| Compound | System | Theory | Remark | Result |
|---|---|---|---|---|
| bare Pnma-NiSi(010) (shortest cell edge along b) | C atom (bonded to 3 H and C; 2.9 Å above the adsorbate-free surface's top heavy atom; one of 2 alike) of intact adsorbed SiH2(NEt2)2, coverage 0.44 per nm² | r2SCAN ΔSCF on r2SCAN+rVV10 geometries | its lab check passed, but had no case like this; the thin slab distorts; the surface is metastable, as it has a lower form | core-level C 1s binding energy (from the Fermi level, calibrated to one measured line) 284.98 eV |
| bare (0001) surface of θ-TaN ending in an Ta layer | ordered monolayer of the phosphonic acid C10H6F17O3P (R-PO(OH)2 → RPO3H* + ½ H2, R = 1H,1H,2H,2H-perfluorodecyl) | rev-vdW-DF2 | not checked against measurements; the uncoated surface has a lower, rebuilt form; a small difference, which magnifies errors; at one density or more, a packing that reacted further is lower, so the layer may not last | reaction energy per added molecule (on going from 2.69 to 3.36 per nm², negative if favourable) -3.3 eV |